Computed values

Within PBEsol, Ba3Nb2TiO9 [P-3m1, trigonal] is found to have an electronic DOS in a window of about ±0.4 eV centered on the Fermi energy of 0.229 states/eV per atom.

Within r2SCAN, Ta8Nb2Pd [C2/m, monoclinic] (uniaxially strained by +0.8% along [010]) is found to have an electronic DOS in a window of about ±0.4 eV centered on the Fermi energy of 0.922 states/eV per atom, a strain energy per atom of 0.569 meV per atom and a uniaxial tensile stress (negative in compression) of 1.323 GPa.

ScNi4As2 [P42/mnm, tetragonal] was studied in HSE06, where its electronic DOS in a window of about ±0.4 eV centered on the Fermi energy equals 0.449 states/eV per atom.

Ta4ReS10 [Cm] was studied in rVV10, where its electronic DOS in a window of about ±0.4 eV centered on the Fermi energy equals 0.428 states/eV per atom.

Within r2SCAN, Sn2CdS3 [I4/mmm, tetragonal] (I4mm configuration) is found to have an electronic DOS in a window of about ±0.4 eV centered on the Fermi energy of 0.058 states/eV per atom and a total-energy difference E − E(ordered I4/mmm) of -0.002 meV per atom.

Within PBEsol, Au2Zn2F7 [C2/m, monoclinic] (remark: doubtful: the average over energy may be far from the value at the Fermi level itself, and can even change the other way) is found to have an electronic DOS in a window of about ±0.4 eV centered on the Fermi energy of 0.260 states/eV per atom.

Within PBEsol, TaTcIrAl [P-43m] is found to have an electronic DOS in a window of about ±0.4 eV centered on the Fermi energy of 0.257 states/eV per atom and a total-energy difference E − E(ordered F-43m) of 22.95 meV per atom.

Within r²SCAN+rVV10, Co2Fe5Ni5 [C2/m] is found to have an electronic DOS in a window of about ±0.4 eV centered on the Fermi energy of 0.648 states/eV per atom, a spin polarisation near the Fermi level of -58.60 % and a maximum local spin moment of 3.039 Bohr magnetons.

ZrPd2Ge3 [I4/mmm] (on the lattice of ZrNi2Ge3) was studied in PBEsol, where its electronic DOS in a window of about ±0.4 eV centered on the Fermi energy equals 0.332 states/eV per atom.

Within PBEsol, Mo16AgAu [C2/m, monoclinic] is found to have an electronic DOS in a window of about ±0.4 eV centered on the Fermi energy of 0.859 states/eV per atom, a polycrystalline shear modulus in the Voigt-Reuss-Hill approximation of 68.92 GPa, a Young's modulus (Voigt–Reuss–Hill average) of 189.6 GPa, a Poisson's ratio (Voigt–Reuss–Hill average) of 0.375, a speed of sound (longitudinal, polycrystalline) of 5.625 km/s and a polycrystalline transverse sound velocity of 2.514 km/s.

Within LDA, Pt2NiZn [I4/mmm, tetragonal] (spin polarisation off) is found to have an electronic DOS in a window of about ±0.4 eV centered on the Fermi energy of 1.208 states/eV per atom.

Within PBEsol, In5Al2N3As4 [R3m, rhombohedral] is found to have an electronic DOS in a window of about ±0.4 eV centered on the Fermi energy of 0.086 states/eV per atom.